First-principles data

Sc8Hf2Zr (#2), Ti(Sc) (next to 2 Hf, 9 Sc and 1 Zr), sublattice concentration 1/24 by SOGGA11 => average DOS within approximately ±0.4 eV of the Fermi level 1.575 states/eV per atom
CuMnZrS4 (#74) by DFT (PBEsol) => average DOS within approximately ±0.4 eV of the Fermi level 0.475 states/eV per atom, spin polarization near the Fermi level -3.94 %, largest on-site spin moment 3.013 μ_B
Nb2GaC MAX phase, Se(C), sublattice concentration 1/8 by DFT (PBEsol) => average DOS within approximately ±0.4 eV of the Fermi level 0.468 states/eV per atom
HfZr4CN4 (#107), As(N) (site 2 of 4), sublattice concentration 1/20 by DFT (r2SCAN) => average DOS within approximately ±0.4 eV of the Fermi level 0.280 states/eV per atom
Ca4Pd2N (#139), neutral N(i), 35 atoms/cell by DFT (PBEsol) => average DOS within approximately ±0.4 eV of the Fermi level 0.355 states/eV per atom
delta-AuSn (P63/mmc) by mBEEF => average DOS within approximately ±0.4 eV of the Fermi level 0.330 states/eV per atom
AuCu2InSn4 (#164) by vdW-DF-cx => average DOS within approximately ±0.4 eV of the Fermi level 0.416 states/eV per atom
V3SiC (#63), N(C), sublattice concentration 1/6 by HISS => average DOS within approximately ±0.4 eV of the Fermi level 0.381 states/eV per atom
TaW3S5Se3 (P3m1), neutral Cu interstitial, 36-atom cell by optB88-vdW => average DOS within approximately ±0.4 eV of the Fermi level 0.216 states/eV per atom
Ti5Sn3 (P63/mcm) by r2SCAN+SOC => average DOS within approximately ±0.4 eV of the Fermi level 0.832 states/eV per atom
L12 MnPt3 (Pm-3m), Ni substituting for Mn, 1 in 8 by DFT (PBEsol) => average DOS within approximately ±0.4 eV of the Fermi level 1.006 states/eV per atom, largest on-site spin moment 3.775 μ_B
FeMoO4 (F-43m), As substituting for O, 1 in 16 by HISS => average DOS within approximately ±0.4 eV of the Fermi level 0.000 states/eV per atom, total spin magnetic moment of the cell 17 μ_B, largest on-site spin moment 3.678 μ_B